First-principles data

GLLB-SC predicts that CuGaPCl in I212121 (-1.5% biaxial strain in the (001) plane, other dimensions held) has a hole conductivity effective mass (directional harmonic mean) of 0.623 m0.
DFT-PBEsol gives La2YAl3O9 in P4/mmm (+1.5% biaxial strain in the (001) plane) (remark: doubtful) a hole conductivity effective mass (directional harmonic mean) of 0.901 m0.
DFT (LDA) gives monoclinic Cu₃Ga₂AlO₆ in C2/m (remark: doubtful) a hole conductivity effective mass (directional harmonic mean) of 1.123 m0.
DFT-PBEsol predicts that orthorhombic RbAuSe in Cmcm has a hole conductivity effective mass (directional harmonic mean) of 0.743 m0.
DFT (LDA) gives a 2D sheet of ordered ZrS₁.₂₅Se₀.₇₅ (+0.8% biaxial strain in its plane) a hole conductivity effective mass (directional harmonic mean) of 0.205 m0.
DFT-PBE gives Ga3ScO6 in Cm (-1.2% biaxial strain in the (001) plane) (remark: doubtful) a hole conductivity effective mass (directional harmonic mean) of 3.981 m0.
DFT-PBE gives tetragonal LiZnPO₄ in I4̄ (-2% uniaxial strain along [001]) a hole conductivity effective mass (directional harmonic mean) of 2.829 m0.
DFT-PBE predicts that orthorhombic Zr₃Ge₃N₈ in Imm2 (-1% uniaxial strain along [001]) (remark: doubtful) has a hole conductivity effective mass (directional harmonic mean) of 2.874 m0.
DFT-PBE gives Ge2InSbTe5 in Cm (+4.5% biaxial strain in the (100) plane, other dimensions held) (remark: doubtful: the gap is so narrow that the bands may be inverted) a hole conductivity effective mass (directional harmonic mean) of 0.417 m0.
DFT-r2SCAN predicts that trigonal BaCd₂P₂ in P3̄m1 (+0.5% biaxial strain in the (11-20) plane) has a hole conductivity effective mass (directional harmonic mean) of 0.191 m0.
DFT-PBEsol gives trigonal Cd₃Zn₃S₅Se in P3m1 a hole conductivity effective mass (directional harmonic mean) of 0.335 m0, a Hill-averaged shear modulus G_H of 22.53 GPa, a VRH-averaged elastic modulus E of 60.72 GPa, a C11 of 95.86 GPa and a C12 of 52.32 GPa.
GLLB-SC predicts that trigonal Ga₂InP₃ in P3m1 (-2.25% biaxial strain in the (0001) plane, other dimensions held) has a hole conductivity effective mass (directional harmonic mean) of 0.271 m0.
DFT-PBEsol gives monoclinic CsBSe₃ in P2₁/c (-3% uniaxial strain along [010]) (remark: doubtful) a hole conductivity effective mass (directional harmonic mean) of 1.172 m0.
WC predicts that monoclinic MgCd₂HgTe₄ in Cm (+2.4% uniaxial strain along [001]) has a hole conductivity effective mass (directional harmonic mean) of 0.181 m0, a strain energy E_s of 2.109 meV atom⁻¹ and an axial stress under uniaxial loading (tensile positive) of 0.822 GPa.
GLLB-SC gives orthorhombic Cd₂ZnSeTe₂ in Imm2 (+2% biaxial strain in the (100) plane) a hole conductivity effective mass (directional harmonic mean) of 0.184 m0.
DFT-PBE gives tetragonal Sc₂O₂Se in I4̄m2 a hole conductivity effective mass (directional harmonic mean) of 1.410 m0, a Hill-averaged shear modulus G_H of 29.91 GPa, a VRH-averaged elastic modulus E of 82.55 GPa, a C11 of 153.7 GPa and a C12 of 126.9 GPa.